Computed values

amorphous As₂Se₃ network, reaction As-Se + H2 → As-H + H-Se of one molecule with one As-Se bond, one typical scissile bond of 2.42 Å in the bare host, first coordination shell of the As to be attacked: 3 Se, of the leaving Se: 2 As subtending 91°; r²SCAN+rVV10 (remark: a learned potential made the glass); Bader charge of the attacked As 0.52 e; Bader charge of the leaving Se -0.34 e